Calculated properties

InB3N3P [Amm2] | r²SCAN | Im(ñ) at 589 nm 1.484 | refractive index n (λ = 193 nm) 1.234 | Im(ñ) at 193 nm 1.223
Sn2Pb2STe3 [P4mm] | LDA (remark: doubtful) | Im(ñ) at 589 nm 4.956
CuAu2 [Fmmm], chemically ordered, I4mm | GGA-PBEsol | Im(ñ) at 589 nm 3.082 | Im(ñ) at 193 nm 1.523
Al2In2NAs3 [Cmmm] | GGA-PBEsol (remark: doubtful) | Im(ñ) at 589 nm 2.749